Computed values

r²SCAN+rVV10 run on 1T-HfSe2 (space group No. 164) finished: lattice constant a = 3.752 Å, unit-cell parameter c = 6.209 Å [experimental value: a = 3.75, c = 6.16 Å (X-ray diffraction)]
r2SCAN meta-GGA run on Nb2CP MAX phase finished: lattice constant a = 3.304 Å, unit-cell parameter c = 11.54 Å [experimental value: a = 3.28, c = 11.5 Å]
r2SCAN meta-GGA run on B3N2As (space group P3m1) finished: lattice constant a = 2.845 Å, unit-cell parameter c = 14.20 Å
DFT (PBEsol) run on Sc3RhCu2, (10-10)-oriented film, around 8 Å thick, {211} surface in the parent cubic setting finished: lattice constant a = 4.530 Å, unit-cell parameter b = 11.10 Å, average distance from each atom to its closest neighbor = 2.628 Å, thickness excluding van der Waals radii = 6.488 Å
r²SCAN+D3(BJ) run on Hf3Ti3TeS5Se6 (space group No. 157), near configuration finished: lattice constant a = 6.263 Å, unit-cell parameter c = 24.24 Å, closest separation of the Te atom pair = 3.616 Å
r2SCAN meta-GGA run on ScBiRu2O6 (space group No. 146) finished: lattice constant a = 5.463 Å, unit-cell parameter c = 13.71 Å
r2SCAN meta-GGA run on MgY3Ag4 (space group No. 123), substitutional In on the Ag site (In_Ag), substitution level 1/16 finished: lattice constant a = 5.044 Å, unit-cell parameter c = 7.154 Å, avg. dopant–NN distance (14 neighbors) = 3.316 Å, change in average atomic volume = 0.847 %
r2SCAN meta-GGA run on Ti5Sn3 (space group No. 193), substitutional Bi on the Ti site (Bi_Ti) (8-fold site), substitution level 1/20 finished: lattice constant a = 8.127 Å, unit-cell parameter c = 5.450 Å, avg. dopant–NN distance (8 neighbors) = 2.932 Å, change in average atomic volume = 2.662 %
r2SCAN meta-GGA run on Ir2CoNi (space group No. 139), substitutional Zn on the Ni site (Zn_Ni), substitution level 1/8 finished: lattice constant a = 3.796 Å, unit-cell parameter c = 7.127 Å, avg. dopant–NN distance (12 neighbors) = 2.661 Å, change in average atomic volume = 0.607 %
r2SCAN meta-GGA run on Pt2Cu3Al4 (space group No. 10), substitutional Pd on the Cu site (Pd_Cu) (next to 5 Al, 2 Cu and 3 Pt), substitution level 1/12 finished: lattice constant a = 5.085 Å, unit-cell parameter b = 4.062 Å, unit-cell parameter c = 6.834 Å, avg. dopant–NN distance (10 neighbors) = 2.665 Å, change in average atomic volume = 0.424 %
r2SCAN meta-GGA run on RbCl (space group No. 160) finished: lattice constant a = 4.560 Å, unit-cell parameter c = 24.06 Å
r2SCAN meta-GGA run on Au5Sn (space group No. 155), substitutional Rh on the Sn site (Rh_Sn), substitution level 1/4 finished: lattice constant a = 5.075 Å, unit-cell parameter c = 14.52 Å, avg. dopant–NN distance (12 neighbors) = 2.885 Å, change in average atomic volume = -2.124 %
r2SCAN meta-GGA run on Ba8IrO2 (space group P-1) finished: lattice constant a = 7.308 Å, unit-cell parameter b = 8.903 Å, unit-cell parameter c = 8.903 Å
r2SCAN meta-GGA run on Mg6ZnIn2 (space group No. 189) finished: lattice constant a = 8.078 Å, unit-cell parameter c = 3.416 Å
r²SCAN+rVV10 run on ordered GeS0.125Se0.875 (space group No. 6) finished: lattice constant a = 4.527 Å, unit-cell parameter b = 7.560 Å, unit-cell parameter c = 10.96 Å, ∠(a, c) of the conventional cell = 90.18 deg
HSE06 hybrid DFT run on Li7TaO6 (space group No. 146), substitutional Se on the O site (Se_O) (6-fold site), substitution level 1/24 finished: lattice constant a = 5.556 Å, unit-cell parameter c = 14.73 Å, avg. dopant–NN distance (6 neighbors) = 2.382 Å, change in average atomic volume = 4.368 %
r2SCAN meta-GGA run on HfPdAu2 (space group No. 59) finished: lattice constant a = 4.798 Å, unit-cell parameter b = 5.729 Å, unit-cell parameter c = 5.016 Å
r2SCAN meta-GGA run on WMo2AlN4 (space group No. 156) finished: lattice constant a = 2.971 Å, unit-cell parameter c = 11.94 Å, ρ = 8.346 g/cm³, average distance from each atom to its closest neighbor = 1.925 Å, shortest nearest-neighbor distance = 1.828 Å
r2SCAN meta-GGA run on YZr4O9 (space group No. 1), substitutional S on the O site (S_O) (site 4 of 9), x_S = 5.56% finished: lattice constant a = 5.351 Å, unit-cell parameter b = 6.093 Å, unit-cell parameter c = 6.207 Å, avg. dopant–NN distance (9 neighbors) = 2.754 Å, change in average atomic volume = 4.749 %
r2SCAN meta-GGA run on Pb2SnS3 (space group Immm) finished: lattice constant a = 4.187 Å, unit-cell parameter b = 5.925 Å, unit-cell parameter c = 12.57 Å, ρ = 6.704 g/cm³, average distance from each atom to its closest neighbor = 2.939 Å, shortest nearest-neighbor distance = 2.916 Å
r2SCAN meta-GGA run on SnPtO4 (space group P2/m) finished: lattice constant a = 4.623 Å, unit-cell parameter b = 3.197 Å, unit-cell parameter c = 4.665 Å
DFT (PBEsol) run on Zn6SSe2Te3 (space group No. 6) finished: lattice constant a = 7.107 Å, unit-cell parameter b = 4.114 Å, unit-cell parameter c = 10.04 Å
r2SCAN meta-GGA run on C15 Laves phase TaV2, substitutional Mn on the vanadium site (Mn_V), substitution level 1/16 finished: lattice constant a = 7.081 Å, avg. dopant–NN distance (6 neighbors) = 2.444 Å, change in average atomic volume = -0.900 %
r2SCAN meta-GGA run on epsilon-Fe2N, substitutional O on the N site (O_N) (site 1 of 2), substitution level 1/9 finished: lattice constant a = 4.952 Å, unit-cell parameter c = 4.466 Å, avg. dopant–NN distance (6 neighbors) = 2.075 Å, change in average atomic volume = 0.789 %